First-principles data

ordered AlP0.5As0.5 [#160] was studied in PBE, where its volume equals 22.2 Å³/atom.
A neutral Cr-on-Mn antisite in MnCr2O4 [Fd-3m] (28-atom cell) was studied in HSEsol, where its calculated gap between filled and empty levels equals 2.373 eV, its net spin moment of the cell equals 5 μB and its largest spin moment on one atom equals 4.475 μB.
a LuOs2Si2(1 0 0) slab [#139] (4.1 Å film) was studied in PBE, where its calculated band gap equals 0.00 eV.
Within LDA, oxygen replacing nitrogen (ON) (site 2 of 4) in TiMoN2 [#156] (25% O) is found to have a largest spin moment on one atom of 0.000 μB.
a D03 TaW3(1 1 0) slab (4.5 Å film) was studied in PBE, where its work function equals 4.52 eV.
Al7InP3As2Sb3 [Pm] was studied in r2SCAN, where its mean distance from In to its 4 nearest neighbours equals 2.637 Å and its mean distance from Al to its 4 nearest neighbours equals 2.517 Å.
a CdHg2Te3(0 1 0) slab [#44] (6.9 Å film) was studied in revPBE+D3(BJ), where its electron affinity equals 3.50 eV.
The (110) surface of AuInSn2 [P4/mmm] (7.3 Å film) was studied in PBEsol (remark: doubtful), where its density of states within about 0.2 eV of the Fermi level equals 0.515 states/eV per atom.
Within PBEsol, F substituting for C (site 1 of 2) in HfZr4C2N3 [Cm] (1 in 6) is found to have a lattice constant a of 5.639 Å, a lattice constant b of 3.259 Å, a lattice constant c of 13.37 Å, a mean distance from the doped site to its 6 nearest neighbours of 2.470 Å and a change in volume per atom of 0.542 %.
The (110) surface of NaScHgCd [P4mm] (4.9 Å film) was studied in PBEsol, where its mean distance to the nearest neighbour equals 2.925 Å, its distance between the film's outermost nuclei equals 4.172 Å and its shortest distance between two atoms equals 2.835 Å.
Within rev-vdW-DF2, PtPdSe2S2 [#7] is found to have a volume of 21.0 Å³/atom.
CoCu4 [C2/m] was studied in WC, where its density of states within about 0.2 eV of the Fermi level equals 0.736 states/eV per atom, its spin polarisation near the Fermi level equals -56.29 % and its largest spin moment on one atom equals 1.456 μB.
Within PBEsol, the (11-20) surface of GaVC2 [P3m1] (6.7 Å film) is found to have a density of states within about 0.2 eV of the Fermi level of 0.470 states/eV per atom.
Within r2SCAN, antimony replacing silicon (SbSi) (site 4 of 7) in ordered Ge0.125Si0.875 [#11] (1 in 28) is found to have a substitution energy of 1.10 eV.
A 2D sheet of Si2Ge2H (with Cl for the outermost H) was studied in PBEsol, where its ionization energy equals 5.58 eV.
Within PBE, a RuCo2(0001) slab [#164] (6.2 Å film) (remark: doubtful) is found to have a net magnetic moment of 0.97 μB/atom.
a Li2PtGa(1 1 0) slab [#216] (6.3 Å film) was studied in PBEsol, where its work function equals 3.74 eV.
InGaNAs [#156] was studied in r2SCAN, where its density of states within about 0.2 eV of the Fermi level equals 0.090 states/eV per atom.
Within EAM (force field), a TaNiAl2(1 0 0) slab [#119] (7.5 Å film) is found to have a surface energy of 1.31 J/m2.
Within PBE, a neutral native germanium interstitial (Ge_i) in simple cubic Ge (32-atom cell) is found to have a density of states within about 0.4 eV of the Fermi level of 0.444 states/eV per atom.
NaLiNb2Br12 [#7] was studied in PBE+D3(BJ), where its volume equals 28.7 Å³/atom.
HfPtSe4 [#164] was studied in r2SCAN+rVV10 (remark: doubtful: the average over energy may be far from the value at the Fermi level itself, and can even change the other way), where its density of states within about 0.4 eV of the Fermi level equals 0.074 states/eV per atom.
A neutral selenium monovacancy (VSe) in ordered GaTe0.5Se0.5 [#186] (32-atom cell) was studied in PBE+D3(BJ), where its mean outward shift of the defect site's first shell of neighbours equals -0.115 Å and its largest shift of a host atom equals 0.531 Å.
Zn substituting for Cu in AgCuAl6 [Pmmm] (1 in 4) was studied in SCAN (remark: doubtful), where its density of states within about 0.4 eV of the Fermi level equals 0.294 states/eV per atom.